Simulation summary

Q: What does r²SCAN give for YIrGa₂ (space group No. 63)?
A: The iridium electric field gradient (Vzz) is 11.6 ×10²¹ V/m², the Ir quadrupolar asymmetry parameter ηQ is 0.68, the absolute value of eQV_zz/h at the iridium nucleus is 228 MHz and the highest ν_NQR(Ir) is 123 MHz.

Q: What does r²SCAN give for a neutral vacant germanium site in pyrite-type GeN₂ (space group No. 205) (at the Ge-rich extreme)?
A: The formation energy is 6.37 eV.

Task: estimate the r²SCAN result for gold-197 Mössbauer spectra of Y₄AuC₂ (space group No. 63).
Answer: Mössbauer quadrupole splitting of gold -1.68 mm/s, gold electric field gradient (Vzz) -14.2 ×10²¹ V/m² and Au quadrupolar asymmetry parameter ηQ 0.84

Task: estimate the r2SCAN with spin–orbit coupling result for FeNi₄Pt (space group No. 65).
Answer: orbital moment μL of Fe for b-axis magnetisation 0.069 μ_B, orbital moment μL of Pt for b-axis magnetisation 0.088 μ_B, iron orbital moment m_orb for S ∥ c 0.060 μ_B and platinum orbital moment m_orb for S ∥ c 0.096 μ_B

Task: estimate the r2SCAN with spin–orbit coupling result for Cu₂MgMnS₄ (space group No. 121).
Answer: magneto-crystalline anisotropy energy density K_MCA 0.082 MJ/m³, anisotropy energy E_ani 0.079 meV per magnetic atom, anisotropy field 0.90 T, hardness parameter κ 1.41 and theoretical (BH)_max 10 kJ/m³

Q: What does r2SCAN with HSE06 band edges give for antimony on the tungsten site in gamma-WO₃ (4e Wyckoff site, (x, y, z) = (0.03, 0.03, 0.28))?
A: The spectral width of the emission at T = 300 K (e⁻ capture, initial q = 0) is 0.66 eV.

Q: What does r²SCAN give for La₆CoIr₂Pt (space group No. 146)?
A: The platinum electric field gradient (Vzz) is -12.9 ×10²¹ V/m² and the Pt quadrupolar asymmetry parameter ηQ is 0.00.

Task: estimate the r2SCAN with spin–orbit coupling result for Sr₄MnSn₃O₁₂ (space group No. 229).
Answer: orbital moment μL of Mn with magnetisation parallel to [011] -0.018 μ_B and manganese orbital moment m_orb for S ∥ a -0.018 μ_B

Q: What does r2SCAN with spin–orbit coupling give for Ti₅NbCo₄ (space group No. 123)?
A: The magneto-crystalline anisotropy energy density K_MCA is -0.019 MJ/m³ and the anisotropy energy E_ani is -0.0041 meV per magnetic atom.

Q: What does r2SCAN with spin–orbit coupling give for V₂CoIr₉ (space group No. 123)?
A: The cobalt orbital moment m_orb for S ∥ c is 0.098 μ_B.

Task: estimate the r²SCAN result for La₆CoIrIn₂ (space group No. 139).
Answer: iridium electric field gradient (Vzz) 6.84 ×10²¹ V/m² and Ir quadrupolar asymmetry parameter ηQ 0.00

Task: estimate the r2SCAN with spin–orbit coupling result for VMo2CoP4 (space group P-3m1).
Answer: orbital moment of V with magnetisation in the [0.50 1 0.49] direction 0.001 μ_B, orbital moment of Co with magnetisation in the [0.50 1 0.49] direction 0.005 μ_B and cobalt orbital moment m_orb for S ∥ a 0.009 μ_B

Q: What does r2SCAN with spin–orbit coupling give for Ba3Sn2 (space group P43212) (remark: The undoped crystal's own electrons and holes change the coefficient by 10 μV/K or more up to 10¹⁹ per cm³ at 600 K and up to 10²⁰ at 900 K, and the second set's often at heavier doping and lower temperature too. Those values, of which some even have their sign reversed, hang on the gap, and on giving electrons and holes the same relaxation time. r2SCAN usually makes a gap too narrow. HSE06 gives these bands a gap of 0.71 eV)?
A: The undoped electrical conductivity over relaxation time along the c axis at 300 K is 3.7e-05 ×10¹⁸ per Ω m s, the undoped electrical conductivity over relaxation time along the c axis at 600 K is 0.028 ×10¹⁸ per Ω m s and the undoped electrical conductivity over relaxation time along the c axis at 900 K is 0.26 ×10¹⁸ per Ω m s.

Q: What does r²SCAN give for BaPt(PO₄)₂ (space group No. 12) (at T = 300 K)?
A: The κL along a is 2.6 W m-1 K-1, the κL,b is 4.3 W m-1 K-1 and the lattice thermal conductivity along [001] is 2.1 W m-1 K-1.

Q: What does r²SCAN give for Cu₂Au₈Ge (space group No. 71)?
A: The Ge quadrupolar asymmetry parameter ηQ is 0.11.

Q: What does r2SCAN+U give for La₇AgMn₈O₂₃ (space group No. 6)?
A: The theoretical VBM-to-CBM gap of the insulating spin channel is 2.98 eV.